Computed values

Calculations on an O atom (of a hydroxyl; neighbours In at 2.24 Å (which has 6 O), In at 2.40 Å (6 O), In at 2.44 Å (6 O); H at 0.967 Å; 0.97 Å from the defect) at an O vacancy holding two H (charge +2; as one H on metal and a hydroxyl; the missing O was bonded to 4 In; nearest metals In at 2.1 Å, In at 2.2 Å, In at 2.3 Å, In at 2.3 Å and In at 3.4 Å) in a-InGaZnO (In:Ga:Zn = 10:1:1) with LAK ΔSCF on r²SCAN geometries (remark: a learned potential made the glass; without the cell's charged background, about 0.2 eV higher per unit of positive charge) yield a XPS chemical shift ΔE_b of the O 1s level relative to its mean in the defect-free film of 1.86 eV.

With BEEF-vdW on rescaled rev-vdW-DF2 geometries, we obtain for As in place of one Si atom in the top plane of the Si-terminated hexagonal MoSi2(10-11) surface (remark: the same calculation in rev-vdW-DF2 missed its lab check on pure metals) a ΔE for host + AsH3(g) → host with As in place of one Si + 3/2 H2(g) + Si(s) of -1.44 eV and a segregation energy ΔE_seg referenced to a like site 4.5 Å beneath the surface (negative values favour this site) of -1.72 eV.

Calculations on the reaction O-H* + Ru(tmm)(CO)3 → O-Ru(CO)3(tmm·H)* (Ru(tmm)(CO)3 = tricarbonyl(trimethylenemethane)ruthenium) at a full inhibitor layer of (3-aminopropyl)triethoxysilane (bound by APTES + H* → SiC7H18NO2* + C2H6O; 1.4 per nm²) on amorphous SiO2 with 4.1×10¹⁴ OH/cm² (cell footprint 1.45 nm²) with r²SCAN+rVV10 (remark: not checked against measurements; an unconfirmed saddle; one patch of a glass that a learned potential made; the slab has a lower form) yield an E_TS − E(separated reactants) of 1.40 eV, an activation energy from the adsorbed state of 2.04 eV and an inhibitor-induced shift in transition-state energy (inhibited minus uninhibited surface, each at its best site) of 1.24 eV.

With B3LYP-D4/C-PCM, we obtain for the transition state in the aqueous cleavage of the Zr-O bond of Zr(OH)3-OSi(OH)3 (a cluster model of a silicate of Zr) by acid hydrolysis with H3O⁺ (3 further explicit waters, etchant at 1 mol/L, hydrolysis; at this point: Zr-O breaks) a Zr–O(leaving group) distance of 3.273 Å and a magnitude of the imaginary wavenumber of 76 1/cm.